Simulation summary

Within DFT (PBEsol), tetragonal In$_4$AsPSb$_2$ (space group I$\bar{4}$, no. 82) (-1% uniaxial deformation along [001]) is found to have an energy relative to the unstrained cell of 0.403 meV/atom and a uniaxial stress, positive in tension of -0.421 GPa.
Within MACE-MPA-0 (machine-learned potential), orthorhombic PdSe$_2$F (space group C222$_1$, no. 20) (+1% uniaxial deformation along [100]) is found to have an energy relative to the unstrained cell of 0.152 meV/atom and a uniaxial stress, positive in tension of 0.239 GPa.
Within HSE06+D3(BJ), trigonal Mo$_3$S$_3$Se$_2$Te (space group P3m1, no. 156) (+0.8% uniaxial deformation along [1$\bar{1}$00]) is found to have an energy relative to the unstrained cell of 0.769 meV/atom and a uniaxial stress, positive in tension of 1.633 GPa.
Within MEAM (force field), body-centered cubic Mo ((110)-plane biaxial strain: +1.6%) is found to have an energy relative to the unstrained cell of 11.21 meV/atom and a mean in-plane stress, positive in tension of 7.080 GPa.
Within rev-vdW-DF2, rhombohedral Pb$_2$Sn$_2$SeTe$_3$ (space group R3m, no. 160) ((0001)-plane biaxial strain: -0.5%) is found to have an energy relative to the unstrained cell of 0.351 meV/atom and a mean in-plane stress, positive in tension of -0.336 GPa.
orthorhombic SnCGeSi$_5$ (space group Pmm2, no. 25) ([001]–[010] shear strain: +4.5%) was studied in PET-MAD-S 1.6 (machine-learned potential), where its energy relative to the unstrained cell equals 8.473 meV/atom and its shear stress equals 3.169 GPa.
rock salt BaO (space group Fm$\bar{3}$m, no. 225) ((001)-plane biaxial strain: +2.4%) was studied in DFT (PBEsol), where its energy relative to the unstrained cell equals 9.926 meV/atom and its mean in-plane stress, positive in tension equals 3.015 GPa.
tetragonal TaNi$_3$ ((100)-plane biaxial strain: -2.4%) was studied in EAM (force field), where its energy relative to the unstrained cell equals 11.01 meV/atom and its mean in-plane stress, positive in tension equals -6.417 GPa.